Computed values

## amorphous InGaZnO4 with one O atom replaced by F, O site, pre-defect nearest-neighbor distances 1.86 Å (Ga), 1.90 Å (Ga), 2.06 Å (Zn), 2.29 Å (In)
r²SCAN results
remark: a learned potential made the glass; not checked against measurements; one site in one model
reaction energy of filling the O vacancy (negative if favourable) (from ½F2, charge 0 when empty and +1 when filled, Fermi level at the conduction band minimum): -4.88 eV
reaction energy of filling the O vacancy (negative if favourable) (from ½F2, charge +2 when empty and +1 when filled, Fermi level at the conduction band minimum): -4.06 eV